Calculated properties

## a-InGaZnO4 (cooling rate 3 K/ps), O atom (bonded to 1 In and 3 Ga; 2.74 Å from the defect) at an O vacancy holding two H (charge +2; as one H on metal and a hydroxyl; the missing O was bonded to 3 In and 1 Zn; nearest metals In at 2.1 Å, In at 2.1 Å, In at 2.6 Å, Zn at 2.7 Å and Ga at 3.2 Å)
r2SCAN results
remark: not checked against measurements; a learned potential made the glass; without the cell's charged background, about 0.2 eV higher per unit of positive charge; with the core hole its sign may differ
O 1s binding energy shift without final-state effects, relative to the O average in the defect-free film: 0.53 eV
initial-state chemical shift of the O 1s XPS binding energy from the same atom's defect-free value: 0.24 eV